{"formula": "TaW3Pt2", "sg": "Cmmm", "xc": "LDA", "energy of formation [eV per atom]": -0.19}